Computed values

When the initial uptake of HfCl4 after the inhibitor acetic acid (100 Pa; a layer with a one-molecule gap in each cell wherever it stays) on amorphous MoO3 with 4.1 OH per nm² (a model of molybdenum's native oxide) versus amorphous SiO2 with 4.1 OH per nm² (precursor at 10 Pa) is calculated with transition-state theory on ωB97M-V//r²SCAN+rVV10 (no better than guessing on published processes) (remark: r2SCAN+rVV10 missed its lab check on sticking probabilities; first steps on ideal surfaces, not a film's selectivity; one patch of a glass that a learned potential made; the slab has a lower form; this approach missed its lab check on selectivity; uptake on SiO2 may be too low; uptake on oxidised Mo is rough), the log10 of the uptake rate on oxidised Mo over that on SiO2 (150 °C) is 0.0 and the log10 of the uptake rate on oxidised Mo over that on SiO2 (250 °C) is 0.1.